{"compound": "Rb2SrCd2S4", "space_group": "No. 12", "system": "(001) in-plane biaxial strain of +1%", "method": "DD-RSH-CAM", "calculated E_gap [eV]": 3.57}